Calculated properties

| compound | symmetry | system | theory | remark | result |
|---|---|---|---|---|---|
| ordered Ga0.5Al0.5N | No. 26 | - | HSE06 | - | smallest HSE06 direct gap between the first and second conduction bands near the band edge (up to 5 eV) 2.14 eV |
| ScAl | No. 221 | - | r²SCAN | - | theoretical density 3.10 g/cm3; decomposition energy ΔE_d (compound minus competing phases) 38 meV atom⁻¹; cohesive energy of the solid 4.25 eV atom⁻¹; density of states at the Fermi level 0.39 per eV per atom |
| ZrCo2GaAl4 | I4/mmm | (116) surface | r²SCAN | - | vacuum work function 4.21 eV |
| V4P3S | No. 194 | - | r²SCAN | - | shear modulus of elasticity 110 GPa; Young's modulus E 251 GPa |
| lithium bicarbonate | No. 2 | - | r2SCAN+rVV10 | - | magnetization M 0.00 μB per atom |
| NaNdS2 | No. 166 | - | HSE06 | 4f levels left out | calculated direct band gap 3.72 eV |
| RaGeSi5N8 | No. 31 | - | HSE06 | - | volume per atom 12.4 Å³/atom |
| CsNaGeSi5As6 | P21/m | - | r²SCAN | - | shear modulus of elasticity 18 GPa; Young's modulus E 45 GPa |
| SrNi7Al8 | No. 160 | He(i) | r²SCAN | - | total magnetic moment of the cell with one extra He atom relative to the pristine cell 0.00 μB |
| Ge3Ir2Te3 | No. 148 | - | r²SCAN | - | theoretical density 8.95 g/cm3; decomposition energy ΔE_d (compound minus competing phases) -44 meV atom⁻¹; cohesive energy of the solid 4.49 eV atom⁻¹ |
| Ba2Cu(AsO4)2 | No. 12 | - | r2SCAN+U | - | volume per atom 17.3 Å³/atom |
| sodium calcium phosphate | No. 62 | - | HSE06 | - | calculated band gap 6.69 eV |